DFT (r2SCAN) predicts that tetragonal BaPaPO2 (P4mm, No. 99) has a ⟨V_Bader⟩(Ba) of 25.5 Å³, a ⟨V_Bader⟩(Pa) of 18.1 Å³, a ⟨V_Bader⟩(P) of 31.7 Å³ and a ⟨V_Bader⟩(O) of 16.2 Å³.